Computed values

formula; system; theory; remark; result
α-cristobalite SiO2(101) with 4.9 single silanols per nm²; "band of the Si-O stretch of OH bonded to Si (mixed with the bend of OH bonded to Si; motion of the slab's own bonds; 6 modes per cell) at the reacting site before the step O-H* + HfCp(NMe2)3 → O-Hf(C5H5)(NMe2)2* + HNMe2, 1.6 nm² cell"; r2SCAN+rVV10; -; "mean length of the bonds involved in the stretch 1.630 Å; k∥ (Cartesian, interatomic, along the bond) 26.3 eV/Å²; portion of the band attributable to the stated motion 54 %"
β-Si3N4(0001) functionalized with NH2 at 6.0/nm² and NH at 6.0/nm²; band of the Si-N stretch of NH2 bonded to Hf and Si (one mode per cell) at the reacting site after the step N-Hf(NH2)(NEtMe)2* + NH3 → N-Hf(NH2)2(NEtMe)* + HNEtMe (earlier: Hf(NEtMe)4 binds at N-H and loses NEtMe as HNEtMe, then NH3 replaces the grafted group's NEtMe with NH2, releasing HNEtMe), computational cell 1.5 nm² in area; DFT (PBEsol); the product may have lower forms; mean length of the bonds involved in the stretch 1.766 Å
(110)-oriented silicon with hydrogen surface termination outside the reaction site; band of the Si-H stretch of SiH bonded to three Si (4 modes per cell) beside the reacting site before the step GaCl3(g) → GaCl2* + Cl* (at two bonded surface atoms (bare Si and bare Si)), computational cell 1.3 nm² in area; DFT (PBEsol); -; mean length of the bonds involved in the stretch 1.509 Å